At the r2SCAN level, Hf2CuAg in P4mm shows a shear modulus μ of 55.5 GPa, a Young's modulus of 146 GPa, a Poisson's ratio ν of 0.31, a density of 12.2 g cm⁻³, a bulk modulus B of 131 GPa and an elastic anisotropy index Aᵁ of 0.67. According to r2SCAN, K4HgPu3O12 in Im-3m has a V/N of 15.4 Å³ per atom. At the r2SCAN level, orthorhombic Mn3Co3Ga2 in Pmmm shows a reflectivity for light of wavelength 450 nm of 53 %, a reflectivity for light of wavelength 550 nm of 54 %, a reflectivity for light of wavelength 633 nm of 55 % and a reflectivity for light of wavelength 650 nm of 55 %. According to r2SCAN, tetragonal ZrTi2Ni4Sb4 in I-42m has a slope of E_g versus pressure of 3.6 meV/GPa, a calculated volume deformation potential of the band gap a_V of -0.44 eV, a calculated hydrostatic deformation potential of the lowest direct gap (dE/d ln V) of -0.60 eV and a bulk modulus B of 122 GPa. At the r2SCAN level, orthorhombic CaLaNi10 in Pmmm shows a free-carrier plasma frequency of 3.80 eV, a Fermi-surface rms average of v_F of 3.25 ×10⁵ m/s, a bulk resistivity × electron mean free path of 13.0 ×10⁻¹⁶ Ω m², an ω_p,min of 3.53 eV, a largest intraband plasma frequency of 4.14 eV and a ρλ along the most favorable axis of 10.5 ×10⁻¹⁶ Ω m². According to r2SCAN+rVV10 shifted to the HSE06 gap, orthorhombic AgSbO(SeO3)2 in Cmcm has a direct absorption onset at α = 1 μm⁻¹ of 3.55 eV, a calculated optical absorption onset relative to E_g of 0.28 eV, a direct absorption onset at α = 10 μm⁻¹ of 4.38 eV, an absorption coefficient at 589 nm from direct transitions of 0.00 per μm and a η_max of an ideal 0.5 μm thick solar cell (direct transitions only) of 0.7 %. According to r2SCAN, rhombohedral Y3Pt8Ag in R3m has a free-carrier plasma frequency of 4.00 eV, a Fermi-surface rms average of v_F of 4.75 ×10⁵ m/s, a bulk resistivity × electron mean free path of 15.3 ×10⁻¹⁶ Ω m², an ω_p,min of 3.93 eV, a largest intraband plasma frequency of 4.13 eV and a ρλ along the most favorable axis of 15.1 ×10⁻¹⁶ Ω m². At the r2SCAN+rVV10 level, rhombohedral NpBrClF in R3m shows a formation energy of -2.89 eV per atom. According to r2SCAN, orthorhombic Ba3Ag2In9 in Immm has a V/N of 28.3 Å³ per atom. According to r2SCAN, cubic AuZnGa in F-43m has a density of states at the Fermi level of 0.32 per eV per atom. According to r2SCAN, Y3RuIn3Ge2 in P-62m has a number of electrons in occupied 4d states per Y atom of 2.0, a DOS-weighted average of E − E_F over occupied Y 4d states of -2.39 eV, a number of electrons in occupied 4d states per Ru atom of 7.5, a DOS-weighted average of E − E_F over occupied Ru 4d states of -1.65 eV, a number of electrons in occupied 5s states per In atom of 1.0 and a DOS-weighted average of E − E_F over occupied In 5s states of -6.14 eV. According to r2SCAN, tetragonal Ca2PtZn4Ga3 in P-4m2 has a V/N of 18.7 Å³ per atom. At the r2SCAN+U shifted to the HSE06 gap level, monoclinic KV3O7 in C2/m shows a refractive index extrapolated to infinite wavelength of 2.19, an optical dielectric constant of 4.80, a n(589 nm) of 2.42, a zero-frequency electronic birefringence Δn(0) of 0.267, a birefringence at 589 nm of 0.561 and a direct absorption onset at α = 1 μm⁻¹ of 2.31 eV. At the r2SCAN level, Y2Sc2Ge2C in I4/mmm (remark: metallic, and in good metals electrons carry most of the heat) shows a bulk/shear modulus ratio of 1.30, a longitudinal sound velocity of 6.19 km/s, a transverse sound velocity of 3.81 km/s, an average speed of sound of 4.21 km/s, a Debye temperature θ_D of 456 K and a minimal lattice thermal conductivity (k_min) of 1.0 W/(m·K). At the r2SCAN+rVV10 level, triclinic C20H20Cu5N6O14 in P-1 shows an in-plane electron effective mass of 23 m0, an electron DOS effective mass of 8.4 m0, a conduction band effective density of states N_c at room temperature of 6.1e+20 cm⁻³, an energy separation to the next conduction band of the same spin of 0.06 eV, an energy of the opposite-spin conduction band minimum above the CBM of 0.46 eV and a hole DOS mass m_dh of 15 m0. At the r2SCAN+U+rVV10 level, GaVI4 in P2/m shows a minimum vanadium–iodine bond distance d_min of 2.83 Å and a minimum gallium–iodine bond distance d_min of 2.94 Å.